When Li2LuBiTe4 in P2/m is calculated with DFT-r2SCAN, the mean distance from the Lu site to its 6 nearest neighbours is 3.050 Å.
We ran DFT-PBEsol on LuCuSnS3 in P2_1/m and found that its mean distance from the Lu site to its 6 nearest neighbours is 2.663 Å.
We ran DFT-HSE06 on LuBiO4 in C2/c and found that its mean distance from the Lu site to its 6 nearest neighbours is 2.288 Å.
When Rb2LuScS4 in P2/m is calculated with DFT-r2SCAN, the mean distance from the Lu site to its 6 nearest neighbours is 2.695 Å.